| formula | symmetry | case | theory | remark | top zone-centre optical mode [cm⁻¹] |
|---|---|---|---|---|---|
| vulcanite CuTe | Pmmn | +4.5% biaxial strain in the (001) plane | HSE06+D3(BJ) | without LO-TO splitting | 187 |
| NbCo₂Zn | Fm3̄m | - | PET-OMat-S (machine-learned potential) | without LO-TO splitting | 224 |
| LuCo₂Ge₂ | I4/mmm | - | DFT-HSE06 | without LO-TO splitting | 326 |
| TiMoC₂ | R3m | - | DFT-HSE06 | without LO-TO splitting | 766 |
| CaYS₂ | P4/mmm | - | PET-OMAD-S (machine-learned potential) | without LO-TO splitting | 298 |
| Zr₃NiO | Cmcm | under biaxial strain of +1.5% in the (010) plane, other dimensions fixed | PET-OMAD-S (machine-learned potential) | without LO-TO splitting | 425 |
| Mg₂AuAg | I4̄m2 | - | PET-OMAD-S (machine-learned potential) | without LO-TO splitting | 292 |
| Zr₅Ir | Cmmm | - | DFT-PBEsol | without LO-TO splitting | 195 |
| HfRuCuSi₂ | I4̄m2 | +0.75% (001) biaxial strain | MACE-MPA-0 (machine-learned potential) | without LO-TO splitting | 467 |
| B5N4P | Imm2 | - | GFN1-xTB (tight binding) | without LO-TO splitting | 1081 |
| Pb₂TiNbO₆ | P4/mmm | - | CHGNet 0.3.0 (machine-learned potential) | without LO-TO splitting | 435 |
| TiRhZn | C2/c | - | DFT-PBEsol | without LO-TO splitting | 286 |
| Al₃N₂As | P3m1 | - | DFT-PBEsol | without LO-TO splitting | 719 |
| Ba₂SrS₃ | P3̄m1 | - | PET-MAD-S 1.6+D3(BJ) (machine-learned potential) | without LO-TO splitting | 262 |
| V₂Se₃ | R3̄c | - | PET-OMat-S (machine-learned potential) | not the ground state; without LO-TO splitting | 252 |
| IrAgCu2Al4 | Cmm2 | - | PET-OMat-S (machine-learned potential) | without LO-TO splitting | 388 |
| Zr4InB2S | P-6m2 | - | DFT-PBEsol | without LO-TO splitting | 552 |
| SiGe₉ | I4̄m2 | uniaxial strain ε = -1.6% along [110] | DFT-PBEsol | without LO-TO splitting | 391 |
| cubic BaMoO₃ | - | - | PET-MAD-S 1.6 (machine-learned potential) | without LO-TO splitting | 516 |
| MgHf₂Rh | P4mm | P = 6 GPa | CHGNet 0.3.0 (machine-learned potential) | without LO-TO splitting | 257 |
| CdBiS₂Br | C2/m | - | DFT-r2SCAN | without LO-TO splitting | 303 |
| MgMoO₄ | C2/c | - | MACE-MPA-0 (machine-learned potential) | without LO-TO splitting | 811 |
| Nb₂Mo₄CuPt | Pmmm | - | PET-OMat-S (machine-learned potential) | without LO-TO splitting | 312 |
| WSn₃S₆Te₂ | P3m1 | same cell size and shape as WMo₃S₆Te₂ | r2SCAN+rVV10 | without LO-TO splitting | 408 |
| antiperovskite Ti₃InN | - | uniaxial strain ε = +3% along [001] | DFT-PBEsol | without LO-TO splitting | 624 |
| LaLuScMg₃ | I4/mmm | - | DFT-PBEsol | without LO-TO splitting | 239 |
| YSn₂N₃ | P3̄m1 | - | DFT-r2SCAN | without LO-TO splitting | 513 |
| In₃Ga₂Al₂As₇ | R3m | - | DFT-PBEsol | without LO-TO splitting | 367 |
| C15 LaCo₂ | Fd3̄m | - | MACE-MPA-0 (machine-learned potential) | without LO-TO splitting | 166 |
| InGa₂AlAs₄ | Pmm2 | - | MACE-MPA-0 (machine-learned potential) | without LO-TO splitting | 333 |
| Ti₂Pb | Cmcm | - | PET-MAD-S 1.6 (machine-learned potential) | doubtful: it relaxed to a cell whose proportions differ from the given one's by over 8%; without LO-TO splitting | 248 |
| MgCaPt₂Al₂ | P3̄m1 | - | DFT-PBEsol | without LO-TO splitting | 347 |